Computed values

At the HSE06 ΔSCF on r²SCAN+rVV10 geometries level, an N atom (in C3H10N, which has no bond to the surface; bonded to 2 H and 2 C; donating 2 H bonds to O) of reacted HNEtMe (turned into C3H10N (with H from the slab, with no bond to the surface)) on (101) face of alpha-cristobalite SiO<sub>2</sub> carrying 4.9 hydroxyls per square nanometre as single silanols (adsorbed at an areal density of 0.61/nm²) (remark: not checked against measurements; other products may be lower) shows a core-level N 1s binding-energy shift (relative to N bonded to H and 2 C in gaseous HNEtMe) of 2.29 eV.